1. K2HF in P4/mmm, Ba substituting for K (next to 4 F and 2 H), 1 in 16: r2SCAN meta-GGA lattice constant a 3.887 Å, lattice constant c 5.459 Å, mean distance from the doped site to its 6 nearest neighbours 2.708 Å, change in volume per atom 2.302 %
2. Mo3TaTi2, thin (110)-oriented layer, about 9 Å thick, with Zr for the outermost Ti: r2SCAN meta-GGA work function 4.36 eV
3. wurtsalt ZnZrN2 in P3m1, Ge substituting for N (6-fold site), 1 in 18: r2SCAN meta-GGA substitution energy 4.17 eV
4. Sc4PSe2S in P2/m, #10, neutral S self-interstitial, 32-atom cell: HSE06 hybrid DFT density of states within about 0.4 eV of the Fermi level 0.322 states/eV per atom
5. Ca3Mg8La in R3m, Cu substituting for Mg (site 1 of 4), 1 in 32: DFT (PBEsol) lattice constant a 6.136 Å, lattice constant c 29.99 Å, mean distance from the doped site to its 6 nearest neighbours 2.930 Å, change in volume per atom -1.430 %
6. SnCu2Te3 in Cm, #8, Si dopant on a Cu site, 1 in 10: r2SCAN meta-GGA density of states within about 0.4 eV of the Fermi level 0.349 states/eV per atom
7. (110)-oriented Ti8C2N3 surface in C2/m, #12, 15.3 Å film: vdW-DF3-opt1 computed band gap 0.00 eV
8. HfMoAs in P31m, neutral O interstitial, 27-atom cell, from the pure elements: DFT (PBEsol) formation energy -1.58 eV
9. Ni7Fe in I4/mmm, #139, neutral Fe vacancy, 32-atom cell: DFT (PBEsol) density of states within about 0.4 eV of the Fermi level 1.246 states/eV per atom, spin polarisation near the Fermi level -56.67 %, net spin moment of the cell 25.63 μB, largest spin moment on one atom 2.824 μB
10. PdMgO3 in R-3, #148: MACE-MPA-0 (machine-learned potential) elastic constant C44 62.37 GPa, highest zone-centre vibration of the computed cell 579.3 cm⁻¹, Poisson's ratio (Hill average) 0.318, longitudinal speed of sound in a polycrystal 6.465 km/s, transverse speed of sound in a polycrystal 3.343 km/s, elastic Debye temperature 501.8 K
11. WZr2Hf2C5 in R3m, #160, Ti dopant on a Hf site (site 2 of 2), 25% Ti: r2SCAN meta-GGA density of states within about 0.4 eV of the Fermi level 0.210 states/eV per atom
12. YCo2SiP in I4mm: HSE06 hybrid DFT density of states within about 0.4 eV of the Fermi level 0.299 states/eV per atom, spin polarisation near the Fermi level 2.57 %, largest spin moment on one atom 0.972 μB
13. SnSi5Ge6 in P2, #3, As dopant on a Ge site (next to 3 Si and 1 Sn), 1 in 12: LDA+SOC computed gap between filled and empty levels 0.000 eV
14. YbBa2B2O6Cl in P21/m, #11, neutral B vacancy (site 1 of 2), 48-atom cell: r2SCAN meta-GGA (remark: doubtful) density of states within about 0.4 eV of the Fermi level 1.064 states/eV per atom
15. CsCrTe2 in R-3m, (11-20) surface, 8.3 Å film: PBEsol+DMFT computed band gap 0.00 eV
16. AlSc6N7 in Immm, #71: r2SCAN meta-GGA lattice constant a 3.133 Å, lattice constant b 4.470 Å, lattice constant c 21.94 Å
17. Sc6ZrS8 in Fm-3m: r2SCAN+D3(BJ)+SOC density of states within about 0.4 eV of the Fermi level 0.511 states/eV per atom
18. AuCs5As2 in R-3m, #166: vdW-DF3-opt2 (remark: doubtful: it includes the strain energy of another functional's geometry) formation energy -0.47 eV/atom
19. La5As4S in I4/mmm, #139: PET-OMat-S (machine-learned potential) lowest optical phonon at the zone centre (negative if imaginary) 42.53 cm⁻¹
20. Zn2AgSc in Fm-3m, #225: r2SCAN-L density of states within about 0.4 eV of the Fermi level 0.388 states/eV per atom
21. (100)-oriented In5Pt surface in I4/mcm, #140, 7.0 Å film: r2SCAN meta-GGA surface energy 0.57 J/m2
22. AgGaP2S6 in C2: r2SCAN+D3(BJ) volume 20.3 Å³/atom
23. Cr2CaO6 in C2/m, #12, Sc dopant on a Ca site, 1 in 4: HSE06 hybrid DFT computed widest gap near the Fermi level 1.115 eV, computed gap between filled and empty levels 0.000 eV, net spin moment of the cell 9 μB, largest spin moment on one atom 1.592 μB
24. Ga5In2P3Sb4 in R3m, #160: PBEsol+D3(BJ) (remark: doubtful: it includes the strain energy of another functional's geometry) formation energy -0.09 eV/atom